With transition-state theory on rev-vdW-DF2//r²SCAN+rVV10, we obtain for RuO4 adsorbed on a full inhibitor layer of trimethoxy(propyl)silane (bound by Si(nPr)(OMe)3 → SiC6H15O3* + ½ H2; 1.9 per nm²) on bare ruthenium(0001) (1.57 nm² surface unit cell) (remark: not checked against measurements; its electronic state is in doubt; with estimated vibrations) an Arrhenius activation energy for molecular desorption (250 °C) of 3.05 eV, a log10 of the molecular desorption rate constant in s⁻¹ at 150 °C of -18.6, a log10 of the molecular desorption rate constant in s⁻¹ at 250 °C of -11.7 and a log10 of the molecular desorption rate constant in s⁻¹ at 350 °C of -7.0.
Calculations on antipolar orthorhombic (Pbca) HfO$_2$ co-doped with 3.12 cat.% Gd and 3.12 cat.% Nb (cell and ions relaxed to zero stress, single Hf$_{30}$GdNbO$_{64}$ SQS cell) with PBEsol (remark: not checked against measurements) yield an E − E_Pca2_1 of -16.7 meV per formula unit.
With DD-PBE0 on HSE06 geometries, we obtain for the boron–oxygen complex (BC–OC) in 4H-silicon carbide (4H polytype, charge 0, spin 1/2, on the hexagonal site of C and the quasi-cubic site of C, about Cs symmetry, nucleus: Si with 4 C at 1.86 to 1.90 Å, 3.09 Å from the atom with the most spin, mean of 2 alike) an atomic spin population (Voronoi partitioning) of 0.011 electrons.
Calculations on a free-standing (001) film of 6 cation layers cut from β (C2/m) Ga2O3 (indexed on a 12.2 × 3.0 × 5.8 Å cell, 2×1 cell, with 1 H2O taken up on each face per 37 Å² cell) with LDA on r²SCAN+rVV10 geometries (remark: the same calculation in r2SCAN+rVV10 missed its lab check) yield a surface formation energy (mean of both faces, relative to the crystal and free H2O at 0 K) of 0.51 J/m^2 and an integral adsorption energy per H$_2$O, starting from the uncovered film (negative for exothermic uptake) of -2.755 eV.
With HISS, we obtain for O at an interstitial site in amorphous In-Ga-Zn oxide (In:Ga:Zn = 1:3:6 at. ratio) (at a site where it rests at charge 0 as a peroxide ion, with O bonded to Zn at 1.92 Å, Zn at 1.95 Å, Zn at 2.24 Å, and O bonded to Zn at 1.98 Å, Zn at 2.10 Å, Fermi level at the conduction band minimum, against ½O2) (remark: a learned potential made the glass; not checked against measurements, and a related check on crystals missed; one site in one model; includes a lasting rearrangement of the glass) an energy required to form the defect in charge state -2 of -1.71 eV.
Calculations on Co on Hf's site in monoclinic HfO2 (P21/c) (net spin 5 μB at charge 0 and 4 μB at charge -1) with HSE06 (remark: the same atoms are lower as another defect; such energies were too low in their lab check) yield a vertical PL energy, conduction band electron captured by the defect at q = 0 of 3.60 eV.
Calculations on the gas-phase dissociation Zr(MeCp)2Me → Zr(MeCp)Me + MeCp with r²SCAN-D4//ωB97X-D3(BJ) (remark: not checked against measurements) yield a BDE(0 K) of 4.41 eV.
With r²SCAN+rVV10, we obtain for hexamethyldisiloxane adsorbed on bare Cu(111) (coverage 0.67 per nm², intact) a shortest nonbonded H···Cu distance between adsorbate H and surface Cu of 2.39 Å.